{"compound": "Cu6SnMoS8", "space_group": "No. 216", "method": "r2SCAN", "calculated density [g cm⁻³]": 4.50, "energy relative to competing phases [meV per atom]": -17, "cohesive energy [eV per atom]": 3.99, "observed": "Cu6SnMoS8 (hemusite): density = 4.469 g/cm³ (calculated from X-ray cell)"}
{"compound": "SrPtO3", "space_group": "No. 186", "method": "r2SCAN", "total magnetic moment per atom [μ_B/atom]": 0.00}
{"compound": "double perovskite La2NiPtO6", "system": "gap: own", "method": "r2SCAN, with independent particles", "thickness giving an optical density (OD) of 3 at a wavelength of 193 nm [nm]": 101, "n_film(193 nm)": 2.49, "thin-film extinction coefficient (k) at λ = 193 nm": 1.03}
{"compound": "CaNi3(CO3)4", "space_group": "No. 155", "method": "HSE06", "remark": "without scattering by spins", "lattice thermal conductivity along the a axis at 300 K from the Boltzmann transport equation with HSE06 [W/mK]": 3.13, "phononic thermal conductivity κph parallel to the crystallographic b axis at 300 K from the BTE at the HSE06 level [W/mK]": 3.13, "κL,c (300 K, BTE, HSE06) [W/mK]": 4.07, "mean lattice contribution to the thermal conductivity at 300 K with all elements monoisotopic (Boltzmann equation, HSE06) [W/mK]": 3.47, "largest principal value of the lattice thermal conductivity tensor at 300 K (HSE06, phonon BTE) [W/mK]": 4.07}
{"compound": "Ti2AlB2", "space_group": "P-6m2", "system": "spin-orbit: if heavy", "method": "r2SCAN", "logarithmic average phonon frequency ω_log in r2SCAN, including any spin-orbit correction [meV]": 33.9, "r2SCAN λ⟨ω²⟩ with spin-orbit correction where applied [meV²]": 309, "defect-free depairing current density jdp [MA/cm²]": 0.00}
{"compound": "AlSiP", "space_group": "No. 160", "system": "plane: (0 1 2), donors: 5, acceptors: 5, bias: 0.3", "method": "HSE06 with spin-orbit coupling, on the junction's k-mesh", "computed band gap of the junction material with spin-orbit coupling [eV]": 1.73}
{"compound": "ordered In0.5Al0.5Se", "space_group": "No. 140", "method": "Boltzmann equation in r2SCAN", "relative coherence contribution to the lattice thermal conductivity at 300 K (BTE, r2SCAN) [%]": 7.98, "mean ratio of phonon line width to phonon frequency at 300 K (DFT-BTE, r2SCAN) [%]": 5.58}
{"compound": "Ta2NiB2", "space_group": "No. 127", "method": "r2SCAN", "total magnetic moment per atom [μ_B/atom]": 0.00}
{"compound": "GeSbTe", "space_group": "No. 12", "method": "rev-vdW-DF2", "total magnetic moment per atom [μ_B/atom]": 0.00}
{"compound": "TbCuAs2", "space_group": "P4/nmm", "system": "gap: HSE06", "method": "PBEsol, with independent particles", "thickness giving an optical density (OD) of 3 at a wavelength of 193 nm [nm]": 47, "n_film(193 nm)": 1.85, "thin-film extinction coefficient (k) at λ = 193 nm": 2.28}
{"compound": "Zr3NiO", "space_group": "Cmcm", "method": "r2SCAN", "bulk modulus K [GPa]": 162}
{"compound": "Sc2Ni2Zn", "space_group": "No. 83", "system": "(130) facet, without spin polarization", "method": "r2SCAN", "surface formation energy [J m-2]": 1.54}
{"compound": "Nd6Zn5", "space_group": "No. 71", "method": "r2SCAN", "shear modulus of elasticity [GPa]": 24, "elastic modulus [GPa]": 61}
{"compound": "V3Sn", "space_group": "No. 63", "method": "r2SCAN, for the best-conducting or the mean polarisation", "remark": "above a zero of ε1 at 0.62 eV that is too damped to count", "lowest plasmon energy ħω_p (highest-conductivity or averaged polarization) [eV]": 18.24}
{"compound": "Ba3MoN3", "space_group": "No. 176", "method": "r2SCAN", "Λ50 at 300 K (phonon BTE, r2SCAN) [nm]": 58.3, "Γ_4ph/Γ_total of heat-carrying phonons at 300 K (r2SCAN, BTE) [%]": 8.5}
{"compound": "Li4Ca2MgGe2N6", "space_group": "No. 12", "method": "HSE06", "computed direct band gap [eV]": 4.16}